Calculated properties

Formula, Symmetry, Method, Result
Ca2Pd12P7, "P-3, #147", r²SCAN, ΔEf -0.69 eV/atom
Ag2GaAl, Pmm2, r²SCAN, ⟨V_Bader⟩(Ag) 18.7 Å^3; ⟨V_Bader⟩(Ga) 16.4 Å^3; ⟨V_Bader⟩(Al) 12.6 Å^3